Simulation summary

Compound & Symmetry & Theory & Result \\
\hline
CaRh$_{3}$O$_{6}$ & P2$_{1}$/m, No. 11 & r2SCAN meta-GGA & number of 4d electrons per rhodium atom in filled states 7.2; Rh 4d-band center vs. VBM (occupied states) -2.88 eV; number of 2p electrons per oxygen atom in filled states 4.9; O 2p-band center vs. VBM (occupied states) -4.45 eV \\
CrVAsO6 & P42nm & r2SCAN+U & number of 3d electrons per chromium atom in filled states 4.0; Cr 3d-band center vs. VBM (occupied states) -2.44 eV; number of 3d electrons per vanadium atom in filled states 2.9; V 3d-band center vs. VBM (occupied states) -3.25 eV; number of 4s electrons per arsenic atom in filled states 0.7; As 4s-band center vs. VBM (occupied states) -10.49 eV \\
Ba2AgGa2 & C2/m & r2SCAN meta-GGA & number of 5p electrons per barium atom in filled states 6.0; occupied Ba 5p band center relative to the Fermi level -13.92 eV; number of 4d electrons per silver atom in filled states 9.8; occupied Ag 4d band center relative to the Fermi level -4.81 eV; number of 4s electrons per gallium atom in filled states 1.5; occupied Ga 4s band center relative to the Fermi level -5.82 eV \\
KNa$_{3}$Au$_{2}$Sb$_{2}$ & Pm, No. 6 & r2SCAN+rVV10 & number of 5p electrons per antimony atom in filled states 4.3; Sb 5p-band center vs. VBM (occupied states) -1.63 eV \\